Task: estimate the transition-state theory on optB88-vdW//r2SCAN+rVV10 result for the reaction SiH2(NEt2)2 → SiH(NEt2)2* + H* (SiH2(NEt2)2 = bis(diethylamino)silane) at a full inhibitor layer of butanethiol (bound by BuSH → C4H9S* + ½ H2; 5.7 per nm²), less one molecule per cell, on bare Ru(0001) surface (10 Pa gas pressure, 1.57 nm² cell) (remark: not checked against measurements; an unconfirmed saddle; assumes that the H is carried off; with estimated vibrations).
Answer: base-10 logarithm of the per-site net rate in s⁻¹ at 150 °C, assuming no competing reactions -12.1, base-10 logarithm of the per-site net rate in s⁻¹ at 250 °C, assuming no competing reactions -10.5 and base-10 logarithm of the per-site net rate in s⁻¹ at 350 °C, assuming no competing reactions -9.3

Task: estimate the transition-state theory on r2SCAN+rVV10 result for the reaction Ru(EtCp)2 → C14H17Ru* + H* (by C-H scission, on the surface's metal atoms; Ru(EtCp)2 = bis(ethylcyclopentadienyl)ruthenium) at a full inhibitor layer of butanethiol (bound by BuSH → C4H9S* + ½ H2; 5.3 per nm²) on O-precovered W(110) (θ = 0.5 ML, threefold hollows, 2×1 structure) (10 Pa gas pressure, 1.70 nm² cell) (remark: not checked against measurements; from a constrained structure, not a true saddle; the final products' energy is unknown; with estimated vibrations).
Answer: base-10 logarithm of the per-site net rate in s⁻¹ at 150 °C, assuming no competing reactions -74.4, base-10 logarithm of the per-site net rate in s⁻¹ at 250 °C, assuming no competing reactions -60.3 and base-10 logarithm of the per-site net rate in s⁻¹ at 350 °C, assuming no competing reactions -50.8